DFT results

HSE06 predicts that a two-dimensional structure of Hf4Te3Se5 (remark: doubtful: it includes the strain energy of another functional's geometry) has an alloy formation energy referenced to the corresponding HfSe2 and HfTe2 sheets of 6.750 meV atom⁻¹.